When cubic perovskite KMnF3 in Pm-3m is calculated with HSE06, the magnetic moment per atom is 1.00 μ_B/atom. When the (0001) surface plane of A-type gadolinia (11.9 Å film) is calculated with WC, the magnetic moment per atom is 2.80 μ_B/atom. When a two-dimensional (2D) nanosheet of MnBi2S4 in R-3m (1 layer) is calculated with WC, the magnetic moment per atom is 0.71 μ_B/atom. When the (110) surface plane of Heusler Ni2MnIn (8.6 Å film) is calculated with PBE, the magnetic moment per atom is 1.12 μ_B/atom.